First-principles data

formula & symmetry & theory & ε$_{1}$ at 633 nm & imaginary part of the dielectric function at 633 nm \\
\hline
Au$_{4}$In$_{2}$SnSb & #69 & r2SCAN & -28 & 27 \\